Simulation summary

At the PBEsol+D3(BJ) level, monoclinic InAl3P4 [Pm, #6] shows a theoretical widest gap near the Fermi level of 1.455 eV and a theoretical gap between filled and empty levels of 1.455 eV.
At the SCAN0 level, a neutral S vacancy (site 1 of 3) in MgCd3S3Se [P3m1] (32-atom cell) shows a theoretical widest gap near the Fermi level of 2.991 eV and a theoretical gap between filled and empty levels of 2.991 eV.
At the DFT-PBEsol level, rhombohedral Cd2Al7GeAs8S2 [R3m, #160] (middle pair) (remark: doubtful: a label or description may not fit the structure that was computed) shows a theoretical widest gap near the Fermi level of 0.675 eV.
According to M05-2X, a vanadium substitutional on Zr in cubic MgZrF6 (sublattice concentration 1/4) (remark: doubtful: the run may have ended in a false, metastable or unconverged electronic or spin state) has a theoretical widest gap near the Fermi level of 3.822 eV and a theoretical gap between filled and empty levels of 0.000 eV.
At the DFT-PBEsol level, a Zn substitutional on Cu (Zn_Cu) in orthorhombic CaYCuTe3 [Cmcm, #63] (sublattice concentration 1/6) shows a theoretical widest gap near the Fermi level of 0.478 eV and a theoretical gap between filled and empty levels of 0.000 eV.
According to mTASK, a Na substitutional on Ca (Na_Ca) in monoclinic CaAl2O4 [P21/m, #11] (sublattice concentration 1/4) has a theoretical widest gap near the Fermi level of 8.250 eV and a theoretical gap between filled and empty levels of 0.000 eV.
At the HLE16 level, tetragonal InGa5As6 [P-4m2, #115] shows a theoretical widest gap near the Fermi level of 0.503 eV and a theoretical gap between filled and empty levels of 0.503 eV.
According to DFT-PBEsol, a Si substitutional on P (Si_P) in trigonal SrBPO5 [P31, #144] (sublattice concentration 1/9) (remark: doubtful: the cell isn't fully relaxed) has a theoretical widest gap near the Fermi level of 5.337 eV and a theoretical gap between filled and empty levels of 0.037 eV.